Q: What does HSE06 hybrid DFT give for Ca3GeO5 in P-43m?
A: The bulk elastic modulus is 103 GPa.

Q: What does GGA-PBEsol give for IrNiGe in P4/nmm (remark: without LO-TO splitting)?
A: The highest Γ-point phonon frequency is 292 cm-1.

Q: What does HSE06 hybrid DFT give for RuPt2Cd in P4/mmm (remark: doubtful: it includes the strain energy of another functional's geometry)?
A: The heat of formation is -0.14 eV per atom.

Task: estimate the r2SCAN+SOC result for TaCuGe in P4/nmm.
Answer: heat of formation -0.22 eV per atom

Q: What does r2SCAN+D3(BJ) give for PtSeSO8 in Cm ((010) biaxial strain, ε = +1.6%)?
A: The cell volume per atom is 13.7 Å³/atom.

Q: What does r2SCAN meta-GGA give for SrRu2O6 in P-31m (strained +2.25% in shear between [1-100] and [0001])?
A: The lowest zone-center optical phonon frequency (negative if imaginary) is 101.4 cm-1.

Q: What does PET-OMAD-S (machine-learned potential) give for Cu7Si in Fm-3m (+1% uniaxial strain along [110])?
A: The lowest zone-center optical phonon frequency (negative if imaginary) is 85.09 cm-1.

Q: What does r2SCAN meta-GGA give for Y3LuB4 in Cm?
A: The crystal density is 5.591 g/cm^3, the mean NN distance is 2.150 angstrom, the unit-cell parameter a is 7.066 angstrom, the b lattice parameter is 6.366 angstrom, the cell length c is 6.643 angstrom and the conventional unit cell angle β is 105.4 deg.

Q: What does r2SCAN meta-GGA give for Cs4AuAgAs2 in C2/m?
A: The heat of formation is -0.56 eV per atom.

Task: estimate the HSE06 hybrid DFT result for Sc2GaAlN4 in P4/mmm (at 5 GPa).
Answer: calculated Eg^dir 1.905 eV

Task: estimate the GGA-PBEsol result for Ba2AlNbO6 in Fm-3m (-1.2% uniaxial strain along [111]).
Answer: lowest zone-center optical phonon frequency (negative if imaginary) 133.8 cm-1, mean high-frequency relative permittivity 4.951, zero-frequency electronic refractive index (directional average) 2.225 and optical anisotropy Δn (ne − no) -0.005

Task: estimate the GGA-PBEsol result for HfSnGe2O8 in P2/m.
Answer: bulk elastic modulus 217 GPa

Task: estimate the GGA-PBEsol result for W4Rh in R-3m.
Answer: lowest zone-center optical phonon frequency (negative if imaginary) 67.65 cm-1, ab-plane electron-phonon resistivity at 300 K 52.99 μΩ·cm, phonon-limited resistivity along the c axis at 300 K 37.89 μΩ·cm, λ 1.101 and electron mean free path at 300 K 1.893 nm

Q: What does GGA-PBEsol give for MgCdSi2SbP3 in P1?
A: The bulk elastic modulus is 68 GPa.

Q: What does SevenNet-l3i5 (machine-learned potential) give for Al7P4Sb3 in R3?
A: The cell volume per atom is 24.6 Å³/atom.

Task: estimate the GGA-PBEsol result for Pb3MgSe2Te2 in R3m.
Answer: stiffness matrix element C13 39.06 GPa, stiffness matrix element C33 72.79 GPa, stiffness matrix element C44 37.16 GPa, Poisson's ratio (Voigt–Reuss–Hill average) 0.284, longitudinal sound speed in the polycrystalline material 3.326 km/s and transverse elastic wave velocity in the polycrystal 1.826 km/s